Simulation summary

| Formula | Space group | System | Method | Remark | E_surf [J m-2] |
|---|---|---|---|---|---|
| AlNb3(0001) | P63/mmc, hexagonal | - | r2SCAN | perhaps lowered by a distortion | 1.9 |
| RuIn2 | Fm-3m | (331) surface | r2SCAN | - | 1.1 |
| Au3RhZr2(001) | P4/mmm, tetragonal | - | r2SCAN | - | 1.1 |
| α-NaVO3 | C2/c | (31-1) surface | r2SCAN | - | 0.5 |
| Ir3CrCs12F28(110) | Immm, orthorhombic | - | r2SCAN | - | 0.2 |
| In2CdSe4(001) | I-42m, tetragonal | - | r²SCAN+rVV10 | - | 0.5 |
| G-phase Ni16Hf6Si7(331) | - | spin-unpolarized | r2SCAN | - | 2.5 |
| Mn4N3 | P4/mmm | (110) surface | r2SCAN | - | 0.9 |